Within PBEsol, the zinc-blende GaP(110) surface in F-43m, cubic (slab thickness = 5.8 Å) is found to have a mean nearest-neighbour distance of 2.335 angstrom, a film thickness (nucleus to nucleus) of 4.268 angstrom and a shortest interatomic contact of 2.319 angstrom.

the LiMg2Sn(010) surface in Cm, monoclinic (slab thickness = 5.0 Å) was studied in LDA, where its mean nearest-neighbour distance equals 2.910 angstrom, its film thickness (nucleus to nucleus) equals 3.308 angstrom and its shortest interatomic contact equals 2.842 angstrom.

the In2PSb(11-20) surface in R3m, rhombohedral (slab thickness = 8.8 Å) was studied in PBEsol, where its mean nearest-neighbour distance equals 2.605 angstrom, its film thickness (nucleus to nucleus) equals 7.694 angstrom and its shortest interatomic contact equals 2.526 angstrom.

Within PBE, the Al2AsSb(11-20) surface in R3m, rhombohedral (slab thickness = 8.5 Å) is found to have a mean nearest-neighbour distance of 2.521 angstrom, a film thickness (nucleus to nucleus) of 7.284 angstrom and a shortest interatomic contact of 2.458 angstrom.

Within PBEsol, the GeS(11-20) surface in R3m, rhombohedral (slab thickness = 7.5 Å) is found to have a mean nearest-neighbour distance of 2.429 angstrom, a film thickness (nucleus to nucleus) of 5.645 angstrom and a shortest interatomic contact of 2.398 angstrom.

Within PBEsol, the (100) surface of Sc3Al2N5 in C2/m (4.4 Å film) is found to have a mean nearest-neighbour distance of 1.947 angstrom, a film thickness (nucleus to nucleus) of 3.200 angstrom and a shortest interatomic contact of 1.830 angstrom.

The (001) surface of BaNi2As2 in C2/m (11.9 Å film) was studied in PBE, where its mean nearest-neighbour distance equals 2.516 angstrom, its film thickness (nucleus to nucleus) equals 10.81 angstrom and its shortest interatomic contact equals 2.282 angstrom.

the NbO4W(100) surface in Cmmm, orthorhombic (slab thickness = 14.1 Å) was studied in PBE, where its mean nearest-neighbour distance equals 1.980 angstrom, its film thickness (nucleus to nucleus) equals 13.69 angstrom and its shortest interatomic contact equals 1.841 angstrom.

the Ag2CuSn(100) surface in P2_1/m, monoclinic (slab thickness = 4.9 Å) was studied in PBEsol, where its mean nearest-neighbour distance equals 2.684 angstrom, its film thickness (nucleus to nucleus) equals 2.784 angstrom and its shortest interatomic contact equals 2.639 angstrom.

the AlAsPdTi(100) surface in Pmn2_1, orthorhombic (slab thickness = 5.4 Å) was studied in PBE, where its mean nearest-neighbour distance equals 2.463 angstrom, its film thickness (nucleus to nucleus) equals 4.409 angstrom and its shortest interatomic contact equals 2.403 angstrom.

Within r2SCAN, the (11-20) surface of CuPt-ordered GaAlAs2 in R3m (4.0 Å film) is found to have a mean nearest-neighbour distance of 2.386 angstrom, a film thickness (nucleus to nucleus) of 2.466 angstrom and a shortest interatomic contact of 2.385 angstrom.

the orthorhombic InS(001) surface in Pnnm, orthorhombic (slab thickness = 3.9 Å) was studied in PBEsol, where its mean nearest-neighbour distance equals 2.520 angstrom, its film thickness (nucleus to nucleus) equals 2.932 angstrom and its shortest interatomic contact equals 2.520 angstrom.